Simulation summary

aqueous-phase ligand exchange between [Hf(C2O4)(OH)2(H2O)3] and C2H2O4 yielding [Hf(C2O4)2(H2O)4] + H2O, ligand, in any protonation state: oxalate / PBE0-D3(BJ)/SMD//B3LYP-D4 with 12 explicit outer waters (remark: not checked against measurements, and ωB97M-V/SMD's mean absolute error on binding constants is 1.8 log units) / decadic logarithm of Keq at 25 °C 11.0
clean (110) surface of tungsten, surface W atom (bonded to H and 10 W, and to C and Al of the adsorbate; 0.2 Å above the adsorbate-free surface's top heavy atom) beside the adsorbed product of the step AlMe3 → AlMe2* + Me*, coverage 0.88 × 10¹⁴ cm⁻² / RPBE ΔSCF on r²SCAN+rVV10 geometries (remark: its lab check passed, but had no case like this; the product may have lower forms) / W 4f7/2 core-level binding energy (CLBE, Fermi-level reference, aligned to one measured peak) 31.45 eV / binding energy offset of the tungsten 4f7/2 photoemission peak from the substrate's own peak 0.06 eV